Calculated properties

Q: What does r2SCAN meta-GGA give for Zr3Ni intermetallic (P4/mmm, no. 123)?
A: The E_form is -0.18 eV/atom.

Task: estimate the r2SCAN+D3(BJ)+SOC result for Zr6AuSn intermetallic (Pm-3, no. 200).
Answer: E_form -0.45 eV/atom